PET-OMAD-S (machine-learned potential) gives As1 In2 P1 (Pmn21) a lowest optical phonon at the zone centre (negative if imaginary) of 48.15 cm⁻¹. GFN1-xTB (tight binding) gives Ag7 Li1 (Fm-3m) a lowest optical phonon at the zone centre (negative if imaginary) of 59.74 cm⁻¹. DFT-r2SCAN predicts that As1 Ga1 In2 Sb2 (P3m1) has a lowest optical phonon at the zone centre (negative if imaginary) of 36.36 cm⁻¹. DFT-PBE gives cubic perovskite SrTiO3 a lowest optical phonon at the zone centre (negative if imaginary) of -135.2 cm⁻¹, a mean electronic relative permittivity of 6.279, a long-wavelength refractive index (mean over directions) of 2.506 and a birefringence (extraordinary less ordinary index) of 0.000. When it is measured, the electronic permittivity is 5.2 (perovskite) and the refractive index is 2.38 (cubic perovskite, single crystal, n0). When SrTiO3 (phase not stated) is measured, the size of the birefringence is 0.001 (single crystal, 99% 18O-substituted, ferroelectric, approximate low-temperature maximum, zero field, rotating analyzer). MACE-MPA-0 (machine-learned potential) predicts that K6CO (P-6m2) has a lowest optical phonon at the zone centre (negative if imaginary) of -154.7 cm⁻¹. DFT-PBEsol gives cubic perovskite CsCaF3 (Pm-3m) (+3.38% shear strain between [110] and [001]) a lowest optical phonon at the zone centre (negative if imaginary) of 77.35 cm⁻¹, a mean electronic relative permittivity of 2.399 and a long-wavelength refractive index (mean over directions) of 1.549. PET-OMAD-S (machine-learned potential) gives B1 Ga1 In1 N3 (P3m1) a lowest optical phonon at the zone centre (negative if imaginary) of 79.07 cm⁻¹. PET-OMat-S+D3(BJ) (machine-learned potential) predicts that YSc2GaN4 (Cm) has a lowest optical phonon at the zone centre (negative if imaginary) of 110.9 cm⁻¹. DFT-PBEsol predicts that Mg3PAs (Pmm2) (-3% biaxial strain in the (010) plane) has a lowest optical phonon at the zone centre (negative if imaginary) of 105.9 cm⁻¹. DFT (LDA) predicts that Ba2ZnN2 (I4/mmm) (-2% biaxial strain in the (100) plane) has a lowest optical phonon at the zone centre (negative if imaginary) of 58.78 cm⁻¹. DFT-PBE predicts that Al1 In2 P2 Sb1 (I-4m2) has a lowest optical phonon at the zone centre (negative if imaginary) of 42.05 cm⁻¹. PET-OMAD-S+D3(BJ) (machine-learned potential) gives Mo1 S2 Se2 W1 (Pm) a lowest optical phonon at the zone centre (negative if imaginary) of 32.92 cm⁻¹.